Cu2MnSiS4 (I-42m) | PET-OMat-S (machine-learned potential) | formation enthalpy: -0.53 eV per atom